- W(CO)6 on the bare aluminum (111) surface, non-dissociative adsorption, θ = 0.91 nm⁻²: r²SCAN+rVV10 (remark: at best metastable, as a reacted form is lower in r2SCAN+rVV10) smallest interatomic distance between non-bonded adsorbate O and surface Al atoms 3.38 angstrom